Computed values

La4N2Se3 [C2/c] / r2SCAN+rVV10 / rms displacement along one axis at 298 K (La): 0.083 Å / rms displacement along one axis at 298 K (N): 0.089 Å / rms displacement along one axis at 298 K (Se): 0.097 Å
perovskite DyCoO<sub>3</sub> / r2SCAN+U / rms displacement along one axis at 298 K (Dy): 0.060 Å / rms displacement along one axis at 298 K (Co): 0.050 Å / rms displacement along one axis at 298 K (O): 0.067 Å
B2 Ba1 Mg1 O5 [#14] / DFT-r2SCAN / rms displacement along one axis at 298 K (Ba): 0.091 Å / rms displacement along one axis at 298 K (Mg): 0.088 Å / rms displacement along one axis at 298 K (B): 0.087 Å / rms displacement along one axis at 298 K (O): 0.103 Å
Cs2 P2 Se6 [#71] / r2SCAN+rVV10 / rms displacement along one axis at 298 K (Cs): 0.170 Å / rms displacement along one axis at 298 K (P): 0.150 Å / rms displacement along one axis at 298 K (Se): 0.169 Å
H6 Na3 Rh1 [#62] / DFT-r2SCAN / rms displacement along one axis at 298 K (Na): 0.150 Å / rms displacement along one axis at 298 K (Rh): 0.099 Å / rms displacement along one axis at 298 K (H): 0.195 Å
Mg1 O8 S2 Sr1 [#148] / DFT-r2SCAN / rms displacement along one axis at 298 K (Sr): 0.107 Å / rms displacement along one axis at 298 K (Mg): 0.085 Å / rms displacement along one axis at 298 K (S): 0.075 Å / rms displacement along one axis at 298 K (O): 0.099 Å
Ga1 N1 / DFT-r2SCAN / rms displacement along one axis at 298 K (Ga): 0.058 Å / rms displacement along one axis at 298 K (N): 0.061 Å
Ti4V2O9 [Cc] / r2SCAN+U / rms displacement along one axis at 298 K (Ti): 0.064 Å / rms displacement along one axis at 298 K (V): 0.062 Å / rms displacement along one axis at 298 K (O): 0.073 Å
Ba1 Ge2 O5 [#64] / DFT-r2SCAN / rms displacement along one axis at 298 K (Ba): 0.080 Å / rms displacement along one axis at 298 K (Ge): 0.062 Å / rms displacement along one axis at 298 K (O): 0.077 Å
Gd1 P1 S1 [#62] / DFT-r2SCAN / rms displacement along one axis at 298 K (Gd): 0.074 Å / rms displacement along one axis at 298 K (P): 0.083 Å / rms displacement along one axis at 298 K (S): 0.077 Å
Sr2BiIn3O8 [R3m] / DFT-r2SCAN / rms displacement along one axis at 298 K (Sr): 0.089 Å / rms displacement along one axis at 298 K (Bi): 0.086 Å / rms displacement along one axis at 298 K (In): 0.081 Å / rms displacement along one axis at 298 K (O): 0.096 Å
Ge1 O8 Sr6 [#225] / DFT-r2SCAN / rms displacement along one axis at 298 K (Sr): 0.081 Å / rms displacement along one axis at 298 K (Ge): 0.064 Å / rms displacement along one axis at 298 K (O): 0.083 Å
Mo2 Ni3 O11 Te1 [#12] / r2SCAN+U / rms displacement along one axis at 298 K (Ni): 0.072 Å / rms displacement along one axis at 298 K (Mo): 0.064 Å / rms displacement along one axis at 298 K (Te): 0.071 Å / rms displacement along one axis at 298 K (O): 0.088 Å
ordered Ba<sub>0.5</sub>Sr<sub>0.5</sub>CuSF [#99] / DFT-r2SCAN / rms displacement along one axis at 298 K (Ba): 0.088 Å / rms displacement along one axis at 298 K (Sr): 0.091 Å / rms displacement along one axis at 298 K (Cu): 0.149 Å / rms displacement along one axis at 298 K (S): 0.098 Å / rms displacement along one axis at 298 K (F): 0.101 Å
NaLiSe [Pnma] / DFT-r2SCAN / rms displacement along one axis at 298 K (Na): 0.137 Å / rms displacement along one axis at 298 K (Li): 0.132 Å / rms displacement along one axis at 298 K (Se): 0.103 Å
Gd4 Ge1 O8 [#62] / DFT-r2SCAN / rms displacement along one axis at 298 K (Gd): 0.071 Å / rms displacement along one axis at 298 K (Ge): 0.069 Å / rms displacement along one axis at 298 K (O): 0.091 Å
C<sub>2</sub>H<sub>10</sub>Li<sub>2</sub>N<sub>2</sub>O<sub>8</sub>S<sub>2</sub> [#15] / r2SCAN+rVV10 / rms displacement along one axis at 298 K (Li): 0.125 Å / rms displacement along one axis at 298 K (C): 0.130 Å / rms displacement along one axis at 298 K (O): 0.129 Å / rms displacement along one axis at 298 K (N): 0.123 Å / rms displacement along one axis at 298 K (H): 0.188 Å / rms displacement along one axis at 298 K (S): 0.100 Å
Cu2 O5 Pr2 [#55] / DFT-r2SCAN / rms displacement along one axis at 298 K (Pr): 0.076 Å / rms displacement along one axis at 298 K (Cu): 0.069 Å / rms displacement along one axis at 298 K (O): 0.092 Å
monoclinic KHoW<sub>2</sub>O<sub>8</sub> / DFT-r2SCAN / rms displacement along one axis at 298 K (K): 0.119 Å / rms displacement along one axis at 298 K (Ho): 0.070 Å / rms displacement along one axis at 298 K (W): 0.064 Å / rms displacement along one axis at 298 K (O): 0.089 Å
double perovskite La<sub>2</sub>NiPtO<sub>6</sub> / r2SCAN+U / rms displacement along one axis at 298 K (La): 0.074 Å / rms displacement along one axis at 298 K (Ni): 0.067 Å / rms displacement along one axis at 298 K (Pt): 0.054 Å / rms displacement along one axis at 298 K (O): 0.085 Å
HoOCl [P4/nmm] / DFT-r2SCAN / rms displacement along one axis at 298 K (Ho): 0.076 Å / rms displacement along one axis at 298 K (O): 0.081 Å / rms displacement along one axis at 298 K (Cl): 0.111 Å
Ca1 Hf1 O3 [#148] / DFT-r2SCAN / rms displacement along one axis at 298 K (Ca): 0.078 Å / rms displacement along one axis at 298 K (Hf): 0.061 Å / rms displacement along one axis at 298 K (O): 0.079 Å
Cu1 Ge2 P3 [#9] / DFT-r2SCAN / rms displacement along one axis at 298 K (Cu): 0.090 Å / rms displacement along one axis at 298 K (Ge): 0.079 Å / rms displacement along one axis at 298 K (P): 0.080 Å
rock-salt BaPo / r2SCAN+rVV10 / rms displacement along one axis at 298 K (Ba): 0.119 Å / rms displacement along one axis at 298 K (Po): 0.119 Å
Ag1 Bi2 O4 [#130] / DFT-r2SCAN / rms displacement along one axis at 298 K (Ag): 0.098 Å / rms displacement along one axis at 298 K (Bi): 0.108 Å / rms displacement along one axis at 298 K (O): 0.117 Å
Cr11 K3 S18 [#12] / DFT-r2SCAN / rms displacement along one axis at 298 K (K): 0.159 Å / rms displacement along one axis at 298 K (Cr): 0.075 Å / rms displacement along one axis at 298 K (S): 0.080 Å
Bi1 K3 O3 [#217] / DFT-r2SCAN / rms displacement along one axis at 298 K (K): 0.136 Å / rms displacement along one axis at 298 K (Bi): 0.117 Å / rms displacement along one axis at 298 K (O): 0.128 Å
O4 Tb1 V1 [#141] / DFT-r2SCAN / rms displacement along one axis at 298 K (Tb): 0.068 Å / rms displacement along one axis at 298 K (V): 0.066 Å / rms displacement along one axis at 298 K (O): 0.095 Å
Cr1 In2 O6 Sc1 [#146] / r2SCAN+U / rms displacement along one axis at 298 K (Sc): 0.064 Å / rms displacement along one axis at 298 K (In): 0.063 Å / rms displacement along one axis at 298 K (Cr): 0.056 Å / rms displacement along one axis at 298 K (O): 0.072 Å
Rh1 Te1 Y1 [#216] / DFT-r2SCAN / rms displacement along one axis at 298 K (Y): 0.074 Å / rms displacement along one axis at 298 K (Rh): 0.083 Å / rms displacement along one axis at 298 K (Te): 0.073 Å
Al1 Fe1 Ru1 V1 [#216] / DFT-r2SCAN / rms displacement along one axis at 298 K (V): 0.056 Å / rms displacement along one axis at 298 K (Fe): 0.055 Å / rms displacement along one axis at 298 K (Ru): 0.049 Å / rms displacement along one axis at 298 K (Al): 0.060 Å
Ba1 Ga2 H2 [#164] / DFT-r2SCAN / rms displacement along one axis at 298 K (Ba): 0.098 Å / rms displacement along one axis at 298 K (Ga): 0.092 Å / rms displacement along one axis at 298 K (H): 0.155 Å